Simulation summary

Task: estimate the WC result for orthorhombic VNbO<sub>4</sub>(010) (space group Pbcn) (11.5 Å film).
Answer: DOS within ~0.2 eV of E<sub>F</sub> 0.483 states/eV per atom, electron spin polarization in an energy window around E<sub>F</sub> 99.79 % and largest local spin magnetic moment μ<sub>spin</sub> 1.790 Bohr magnetons

Task: estimate the HISS result for tetragonal LaPdGeN (space group P4/nmm).
Answer: DOS within ~0.2 eV of E<sub>F</sub> 0.306 states/eV per atom

Q: What does HSE03 give for tetragonal MnCo<sub>5</sub>(110) (space group P4/mmm) (6.9 Å film) (remark: doubtful)?
A: The DOS within ~0.2 eV of E<sub>F</sub> is 0.236 states/eV per atom.

Q: What does HISS give for orthorhombic HfCoSi(001) (space group Pnma) (10.5 Å film)?
A: The DOS within ~0.2 eV of E<sub>F</sub> is 0.509 states/eV per atom.

Task: estimate the HISS result for Rh2NiAl4 (space group R-3m).
Answer: DOS within ~0.2 eV of E<sub>F</sub> 0.213 states/eV per atom

Task: estimate the r2SCAN meta-GGA result for a (10-10) film of MgLaPd2Ge2 (about 8 Å thick (on the ordered crystal's own axes), with Ni for the outermost Pd).
Answer: DOS within ~0.2 eV of E<sub>F</sub> 0.492 states/eV per atom

Task: estimate the DFT (PBEsol) result for tetragonal RhCu<sub>4</sub>Zn<sub>5</sub>(101) (space group P4/mmm) (11.6 Å film) (remark: doubtful).
Answer: DOS within ~0.2 eV of E<sub>F</sub> 0.323 states/eV per atom

Task: estimate the r2SCAN meta-GGA result for orthorhombic Sr<sub>2</sub>Cu<sub>3</sub>O<sub>5</sub>(100) (space group Cmmm) (3.9 Å film).
Answer: DOS within ~0.2 eV of E<sub>F</sub> 0.451 states/eV per atom